formula	space group	system	functional	minimum B–As distance at maximum stress among atoms that are neighbors in the unstrained crystal [angstrom]	length of the longest original B–As bond at the stress maximum [angstrom]
BAs	F-43m	in shear on (110) along [001], other stresses relaxed	r2SCAN	1.98	2.41